Calculated properties

1. MnAgAl2 (P4/mmm), (110) surface, 9.8 Å film: DFT-r2SCAN work function Φ 4.62 eV
2. MnIrCoGe (F4̄3m), Fe incorporated on the Ir sublattice, 1 in 8: DFT-r2SCAN substitution energy 1.06 eV
3. o-silicon diphosphide (Pnma), two-dimensional structure, 2 layers: PBEsol+D3(BJ) valence band maximum below the vacuum level 5.57 eV
4. HfTiTe₄ (P2/m): r2SCAN+D3(BJ) average volume per atom 28.8 Å3/atom